r2SCAN+U gives triclinic KMnPO4 (potassium manganese phosphate) (space group P-1, #2) a net magnetic moment μ of 0.0 μ_B/atom.
r2SCAN+U predicts that orthorhombic chromium oxide (Cr5O12) (space group Pbcn, #60) has a net magnetic moment μ of 0.0 μ_B/atom.
r2SCAN+rVV10 gives SiAs4Te8 (space group F-43m) a net magnetic moment μ of 0.0 μ_B/atom.
r2SCAN+U predicts that rhombohedral calcium cobalt ruthenium oxide (Ca6Co3RuO12) (space group R32, #155) has a net magnetic moment μ of 0.0 μ_B/atom.
r2SCAN meta-GGA gives inverse perovskite lithium barium hydride a net magnetic moment μ of 0.0 μ_B/atom.
r2SCAN+rVV10 gives monoclinic sodium lead sulfide (Na2Pb3S4) (space group C2/m, #12) a net magnetic moment μ of 0.0 μ_B/atom.
r2SCAN+rVV10 gives monoclinic rubidium zirconium telluride (RbZr5Te8) (space group C2/m, #12) a net magnetic moment μ of 0.0 μ_B/atom.
r2SCAN meta-GGA predicts that tetragonal intermetallic ZrZnGa2 (space group P4/mmm, #123) has a net magnetic moment μ of 0.0 μ_B/atom.
r2SCAN+rVV10 gives orthorhombic potassium copper chloride (KCu2Cl3) (space group Immm, #71) a net magnetic moment μ of 0.0 μ_B/atom.
r2SCAN+rVV10 gives monoclinic niobium selenide (Nb5Se8) (space group C2/m, #12) a net magnetic moment μ of 0.0 μ_B/atom.
r2SCAN+U gives monoclinic lithium nickel aluminum oxide (LiNi3AlO5) (space group C2/m, #12) a net magnetic moment μ of 0.0 μ_B/atom.
r2SCAN meta-GGA gives hexagonal scandium gallium oxide (ScGaO3) (space group P63cm, #185) a net magnetic moment μ of 0.0 μ_B/atom.